{"compound": "AlH2(hfac) adsorbed on Al/Cu-terminated θ-CuAl2(101)", "system": "hfac: hexafluoroacetylacetonate", "method": "r2SCAN+rVV10//rev-vdW-DF2", "remark": "the same calculation in rev-vdW-DF2 missed its lab check on binding energies", "harmonic free energy of adsorption at 10 Pa (200 °C) [eV]": -0.90, "harmonic free energy of adsorption at 10 Pa (300 °C) [eV]": -0.59, "harmonic free energy of adsorption at 10 Pa (400 °C) [eV]": -0.28}
{"compound": "CH₃CHCH₂/Rh(100)", "method": "r2SCAN+rVV10//rev-vdW-DF2", "remark": "the same calculation in rev-vdW-DF2 missed its lab check on binding energies", "harmonic free energy of adsorption at 10 Pa (200 °C) [eV]": -0.47, "harmonic free energy of adsorption at 10 Pa (300 °C) [eV]": -0.21, "harmonic free energy of adsorption at 10 Pa (400 °C) [eV]": 0.04}
{"compound": "HCHO adsorbed on Al-terminated Ni2Al3(10-11)", "method": "RPBE//rev-vdW-DF2", "remark": "the same calculation in rev-vdW-DF2 missed its lab check on binding energies", "harmonic free energy of adsorption at 10 Pa (200 °C) [eV]": -0.69, "harmonic free energy of adsorption at 10 Pa (300 °C) [eV]": -0.43, "harmonic free energy of adsorption at 10 Pa (400 °C) [eV]": -0.17}